{"compound": "TlAu3Se2", "space_group": "P21/m", "method": "r²SCAN+rVV10", "heat of formation [eV/atom]": -0.1}
{"compound": "Mn3Rh4Sb3", "space_group": "Imm2", "method": "r²SCAN+rVV10", "heat of formation [eV/atom]": -0.5}
{"compound": "ordered Na1.5Li0.5Bi", "space_group": "P321", "method": "r2SCAN", "heat of formation [eV/atom]": -0.5}
{"compound": "CaNiIr4", "space_group": "P-6m2", "method": "r2SCAN", "heat of formation [eV/atom]": -0.2}
{"compound": "Cs2SrSn4", "space_group": "P63mc", "method": "PBE", "heat of formation [eV/atom]": -0.4}
{"compound": "Sr5Br8", "space_group": "P4/n", "method": "r2SCAN", "heat of formation [eV/atom]": -2.2}
{"compound": "lithium orthoantimonate (Li3SbO4)", "space_group": "P2/c", "method": "r²SCAN+rVV10", "heat of formation [eV/atom]": -2.1}
{"compound": "Hf3Ti2Ga4", "space_group": "P63/mcm", "method": "r2SCAN", "heat of formation [eV/atom]": -0.5}
{"compound": "Fe2S3", "space_group": "Imm2", "method": "r2SCAN", "heat of formation [eV/atom]": -0.5}
{"compound": "ZrRh2Be", "space_group": "Fm-3m", "method": "r2SCAN", "heat of formation [eV/atom]": -0.8}
{"compound": "Ag2FeSnSe4", "space_group": "I-42m", "method": "r2SCAN", "heat of formation [eV/atom]": -0.3, "expt.": "Ag2FeSnSe4 (phase not stated): formation enthalpy = -251.8 kJ/mol (298 K, first of two phase regions, EMF of galvanic cells)"}
{"compound": "LaCd3Bi3", "space_group": "R3m", "method": "r2SCAN", "heat of formation [eV/atom]": -0.3}
{"compound": "orthorhombic perovskite lanthanum scandate", "method": "HSE06", "heat of formation [eV/atom]": -3.7}
{"compound": "Ba4BeHgAs4", "space_group": "C2/m", "method": "r²SCAN+rVV10", "heat of formation [eV/atom]": -1.0}
{"compound": "SRO (SrRuO3)", "space_group": "I4/mmm", "method": "r2SCAN", "heat of formation [eV/atom]": -2.0}
{"compound": "A-site-ordered perovskite calcium copper ruthenate", "method": "PBE", "heat of formation [eV/atom]": -1.1}